Simulation summary

| crystal | theory | remark | permeation barrier across the sheet relative to the landing site [eV] |
|---|---|---|---|
| one S atom on free-standing graphene with a six-atom hole (one ring) whose 6 rim atoms each carry one F | r2SCAN+rVV10 | r2SCAN+rVV10 missed the one such barrier measured; the atom probably desorbs more easily than it passes | 2.05 |